G₀W₀@r2SCAN, with spin-orbit coupling where it matters, at 300 K predicts that Ga4SbAs3 [P-43m, cubic] has a G0W0 hole density-of-states effective mass of 0.52 m0.
G₀W₀@r2SCAN, with spin-orbit coupling where it matters, at 300 K predicts that Be2Si2C3 [P42/nmc] has a G0W0 hole density-of-states effective mass of 3.62 m0.